Within AM05, Ti2TaNi6Pt3 in #25 (remark: doubtful: it includes the strain energy of another functional's geometry) is found to have a formation energy of -0.54 eV/atom.
Within PBEsol, Ti2N2O in Cmc21 is found to have an electron effective mass of 0.91 m_e.
Y2Sc2GaN5 in #160 was studied in PET-OMat-S (machine-learned potential), where its elastic constant C44 equals 72.06 GPa.
Within r²SCAN, Ag2Cu3InSn2 in #6 (+1.5% shear strain between [001] and [010]) is found to have a density of states within about 0.2 eV of the Fermi level of 0.318 states/eV per atom, an energy relative to the unstrained cell of 0.321 meV/atom and a shear stress of 0.406 GPa.
AgCuCl2 in #160 was studied in PBE, where its lowest optical phonon at the zone centre (negative if imaginary) equals 20.62 cm⁻¹.
ordered CdS0.8Te0.2 in #87 was studied in SevenNet-l3i5 (machine-learned potential), where its elastic constant C44 equals 25.41 GPa, its Poisson's ratio (Hill average) equals 0.313, its longitudinal speed of sound in a polycrystal equals 4.006 km/s, its transverse speed of sound in a polycrystal equals 2.090 km/s and its elastic Debye temperature equals 246.3 K.
NiCu5 in C2/m (+2% biaxial strain in the (001) plane) was studied in EAM (force field), where its energy relative to the unstrained cell equals 7.777 meV/atom and its mean in-plane stress, positive in tension equals 5.160 GPa.
TiNbO4 in #4 was studied in MACE-MPA-0 (machine-learned potential), where its bulk modulus equals 194 GPa.
Within RPBE, ordered Sc0.6In0.4N in #139 (+3% biaxial strain in the (001) plane) is found to have a computed smallest direct gap of 0.655 eV.
A sheet of TiSe2 was studied in PBE, where its density of states within about 0.2 eV of the Fermi level equals 0.276 states/eV per atom and its mean in-plane Young's modulus of the sheet equals 58.84 N/m.
An atomically thin sheet of TaNbS2Se2 (-1% uniaxial strain along a shortest lattice vector) was studied in PBE, where its density of states within about 0.2 eV of the Fermi level equals 0.521 states/eV per atom.
Within r²SCAN, CrPtAs in #189 is found to have a magnetic moment of 1.09 μB/atom.